HSE06 on r2SCAN geometries run on cubic ZnS (F-43m) with a 3.12% I fraction on the S sublattice (8.0×10²⁰ cm⁻³), periodic array of neutral dopants, at the undoped r2SCAN lattice, no spin-orbit coupling (remark: not checked against measurements) finished: impurity potential seen by electrons 1.17 eV from E_C at a crystal momentum transfer of 0.58 Å⁻¹ (rms matrix element × V_cell) = 90 eV Å³
LAK on r2SCAN geometries run on BP (space group F-43m) doped with S to 1.3×10²¹ cm⁻³ (3.12% substitution of P), periodic array of neutral dopants, at the undoped r2SCAN lattice, no spin-orbit coupling (remark: not checked against measurements) finished: impurity potential seen by electrons 0.04 eV from E_C at a crystal momentum transfer of 0.69 Å⁻¹ (rms matrix element × V_cell) = 9 eV Å³
DFT-r2SCAN run on anatase TiO2:Hf (I41/amd) with Hf_Ti on 1.56% of Ti sites, 4.6×10²⁰ cm⁻³, periodic array of neutral dopants, at the undoped r2SCAN lattice, no spin-orbit coupling (remark: not checked against measurements) finished: impurity potential seen by electrons 0.12 eV from E_C at a crystal momentum transfer of 0.66 Å⁻¹ (rms matrix element × V_cell) = 38 eV Å³
LAK on r2SCAN geometries run on InAs (F-43m) with P on 3.12% of the As sites (5.6×10²⁰ cm⁻³), periodic array of neutral dopants, at the undoped r2SCAN+rVV10 lattice, no spin-orbit coupling (remark: not checked against measurements) finished: impurity potential seen by electrons 1.27 eV from E_C at a crystal momentum transfer of 0.90 Å⁻¹ (rms matrix element × V_cell) = 18 eV Å³
TASK on r2SCAN geometries run on Si3Ge (P-4m2) with Bi on 0.521% of the Si sites (1.9×10²⁰ cm⁻³), ordered alloy, periodic array of neutral dopants, site beside 2 Si and 2 Ge, at the undoped r2SCAN lattice, site symmetry mm2, no spin-orbit coupling (remark: not checked against measurements; another form is close in energy, and other methods may prefer it) finished: impurity potential seen by electrons 0.20 eV from E_C at a crystal momentum transfer of 0.40 Å⁻¹ (rms matrix element × V_cell) = 89 eV Å³
TASK on r2SCAN geometries run on InP (F-43m) with Sb replacing 3.12% of the P atoms (6.1×10²⁰ cm⁻³), periodic array of neutral dopants, at the undoped r2SCAN+rVV10 lattice, no spin-orbit coupling (remark: not checked against measurements) finished: impurity potential seen by electrons 0.90 eV from E_C at a crystal momentum transfer of 0.93 Å⁻¹ (rms matrix element × V_cell) = 65 eV Å³
DFT-r2SCAN run on α-Ga2O3 (R-3c) doped with Sn on 1.56% of the Ga sites (6.5×10²⁰ cm⁻³), periodic array of neutral dopants, at the undoped r2SCAN lattice, no spin-orbit coupling (remark: not checked against measurements) finished: impurity potential seen by electrons 1.04 eV from E_C at a crystal momentum transfer of 0.59 Å⁻¹ (rms matrix element × V_cell) = 100 eV Å³
LAK on r2SCAN geometries run on Ga-doped wurtzite CdS (P6₃mc) with Ga on 1.39% of the Cd sites (2.8×10²⁰ cm⁻³), periodic array of neutral dopants, at the undoped r2SCAN+rVV10 lattice, no spin-orbit coupling (remark: not checked against measurements) finished: impurity potential seen by electrons 0.46 eV from E_C at a crystal momentum transfer of 0.31 Å⁻¹ (rms matrix element × V_cell) = 210 eV Å³